DFT results

Compound; Space group; System; Method; Remark; Result
Ba2Ta2O7 (barium tantalum oxide); Cmcm; neutral vacant barium site (Va_Ba) (12-fold site), 44-atom cell, chemical potentials of the pure elements; PBEsol; doubtful; defect formation energy 9.29 eV
MnSr2AsO6; I4/m; -; WC; -; largest local spin magnetic moment μ_spin 3.443 μB
Al2Ge2O7; C2/c; -; r2SCAN; -; enthalpy of formation -2.52 eV atom⁻¹
rhombohedral Al8Mn5; -; ruthenium-on-aluminum substitution (Ru_Al) (next to 8 Al and 3 Mn), 1-in-16 replacement; GAM; -; "mean density of states in a window of roughly ±0.4 eV centred on E_F 0.527 states/eV per atom; spin polarisation of the electronic states near the Fermi level -38.00 %; net spin magnetization integrated over the cell 30.87 μB; largest local spin magnetic moment μ_spin 3.448 μB"
Ti3MnRh4; P4/mmm; neutral Ti vacancy (next to 8 Rh and 6 Ti), 32-atom cell; PBEsol+DMFT; not the ground state; "largest lasting magnetic moment of any d shell in the paramagnetic regime 3.840 μB; maximum equal-time d-shell moment 3.955 μB"
V7Ni; Im-3m; -; PBEsol; -; mean density of states in a window of roughly ±0.4 eV centred on E_F 1.330 states/eV per atom
intermetallic PtPd8(001) slab; I4/mmm; 3.9 Å thick; r2SCAN; -; "mean distance to the closest neighbouring atom 2.682 Å; distance between the top and bottom atomic planes of the slab 2.083 Å; minimum interatomic distance 2.666 Å"
Cu2SiS3(100) slab; Cmc21; 16.2 Å thick; mBEEF; doubtful: it includes the strain energy of another functional's geometry; surface energy σ 0.14 J/m2
intermetallic IrRu3Cu2; P-3m1; -; LDA; doubtful: it includes the strain energy of another functional's geometry; enthalpy of formation 0.15 eV atom⁻¹
Pd5S2 (palladium sulfide); P-1; neutral vacant sulfur site (Va_S), 28-atom simulation cell, S-rich chemical potentials; PBEsol; -; defect formation energy 1.66 eV
Pd5PtGeSi2; Amm2; zinc-on-palladium substitution (Zn_Pd) (site 3 of 3), 1-in-20 replacement; HSE06; doubtful: it includes the strain energy of another functional's geometry; ΔE_sub 0.80 eV
CsInBr3; P-1; (010) surface, 22.5 Å film; PBEsol; -; surface energy σ 0.11 J/m2
Al4TeS5; Imm2; -; OFR2; -; electron effective mass 0.45 m₀
Rh2Pt3; I4/mmm; (110) surface, 7.7 Å film; HSE06; -; computed band gap 0.00 eV
Sc2Ru3Ni; R-3m; Zr substituting for Sc, 1 in 8; HSE06; -; ΔE_sub 0.15 eV
Ti3VO6; R3; -; PBEsol; -; total magnetic moment per atom 0.10 μ_B/atom